harmonic transition-state theory on optB88-vdW//rev-vdW-DF2 gives the reaction Ru(PhEt)(chd)* + O* → Ru(chd)* + cyclo[C(CH2CH3)(O)CHCHCHCHCH]* on Ru(0001) (PhEt: ethylbenzene, chd: 1,3-cyclohexadiene) (remark: the same calculation in rev-vdW-DF2 missed its lab check on barriers; the path may rise further; only an estimate, as no saddle converged) a log10 k_fwd (s⁻¹ per site, unit coverages) at 200 °C of -6.9, a log10 k_fwd (s⁻¹ per site, unit coverages) at 300 °C of -3.3, a log10 k_fwd (s⁻¹ per site, unit coverages) at 400 °C of -0.7 and a log10(k_rev/s⁻¹) at 300 °C, per site at unit coverages of -12.6.
harmonic transition-state theory on r2SCAN+rVV10//rev-vdW-DF2 gives the surface reaction Mo(N(CH3)2)_ads → Mo_ads + N(CH3)2_ads on Mo(321) (remark: the same calculation in rev-vdW-DF2 missed its lab check on barriers) a log10 of the forward rate coefficient in s⁻¹ at 200 °C of 9.0, a log10 of the forward rate coefficient in s⁻¹ at 300 °C of 9.7, a log10 of the forward rate coefficient in s⁻¹ at 400 °C of 10.1 and a log10(k_rev/s⁻¹) at 300 °C, per site at unit coverages of 6.6.